DFT results

DFT (r2SCAN) gives Tl2Si2O7 [No. 12] a net magnetic moment μ of 0.00 μB/atom.

r2SCAN+rVV10 predicts that RbCaScS3 [No. 11] has a net magnetic moment μ of 0.00 μB/atom.

DFT (r2SCAN) gives Rb2BaTe2O8 [No. 2] a net magnetic moment μ of 0.00 μB/atom.

DFT (r2SCAN) gives Cr4Al [R-3m] a net magnetic moment μ of 0.00 μB/atom.

r2SCAN+U gives CuTi2MoO6 [No. 146] a net magnetic moment μ of 0.00 μB/atom.

DFT (r2SCAN) gives Ba2TiSiP4 [No. 15] a net magnetic moment μ of 0.00 μB/atom.

r2SCAN+rVV10 gives V5Si4O13F2 [No. 1] (remark: the magnetic order is undecided) a net magnetic moment μ of 0.12 μB/atom.

DFT (r2SCAN) predicts that MgMoCo [No. 62] has a net magnetic moment μ of 0.00 μB/atom.

r2SCAN+rVV10 gives Sc2CS [R-3m] a net magnetic moment μ of 0.00 μB/atom.

r2SCAN+U predicts that Mn2SiO4 [No. 122] has a net magnetic moment μ of 0.00 μB/atom.

DFT (r2SCAN) gives W6B [No. 63] a net magnetic moment μ of 0.00 μB/atom.

r2SCAN+rVV10 predicts that PdTa2O7 [No. 20] has a net magnetic moment μ of 0.00 μB/atom.

DFT (r2SCAN) gives Ti2VAl [No. 225] a net magnetic moment μ of 0.44 μB/atom.

DFT (r2SCAN) gives MnNi3Al4 [R-3m] a net magnetic moment μ of 0.00 μB/atom.

r2SCAN+rVV10 predicts that In2GeTe4 [P21] has a net magnetic moment μ of 0.00 μB/atom.

DFT (r2SCAN) predicts that Ga5C [C2] has a net magnetic moment μ of 0.00 μB/atom.

DFT (r2SCAN) predicts that Ti3VFe4Sb4 [No. 121] has a net magnetic moment μ of 0.25 μB/atom.

r2SCAN+U gives LiTlRhMo2O3(PO4)3 [No. 11] a net magnetic moment μ of 0.00 μB/atom.

r2SCAN+U predicts that Mg2Pd3Ti2O12 [No. 10] has a net magnetic moment μ of 0.00 μB/atom.

r2SCAN+rVV10 predicts that Zr2WSe7 [No. 11] has a net magnetic moment μ of 0.00 μB/atom.

r2SCAN+U gives LaV3O6 [No. 14] a net magnetic moment μ of 0.00 μB/atom.

r2SCAN+U+rVV10 gives NiRuCl6 [R3] a net magnetic moment μ of 0.00 μB/atom.

DFT (r2SCAN) predicts that RbSr2AsI2 [Pmmn] has a net magnetic moment μ of 0.00 μB/atom.

DFT (r2SCAN) predicts that Si3As2 [No. 194] has a net magnetic moment μ of 0.00 μB/atom.

r2SCAN0 gives LiBaCl3 [No. 62] a net magnetic moment μ of 0.00 μB/atom.

DFT (r2SCAN) predicts that Ti2GeO2 [No. 59] (remark: the magnetic order is undecided) has a net magnetic moment μ of 0.00 μB/atom.

DFT (r2SCAN) gives RuSiO4 [No. 113] a net magnetic moment μ of 0.00 μB/atom.

DFT (r2SCAN) gives CaSn(CO3)2 [No. 14] a net magnetic moment μ of 0.00 μB/atom.

r2SCANh gives LaAlO3 [No. 2] a net magnetic moment μ of 0.00 μB/atom.

r2SCAN+U+rVV10 predicts that BiCuNi2O6 [No. 58] has a net magnetic moment μ of 0.00 μB/atom.

r2SCAN+rVV10 predicts that Bi2SiS5 [C2/c] has a net magnetic moment μ of 0.00 μB/atom.

DFT (r2SCAN) gives Co5Ni2In11 [No. 5] (remark: the magnetic order is undecided) a net magnetic moment μ of 0.11 μB/atom.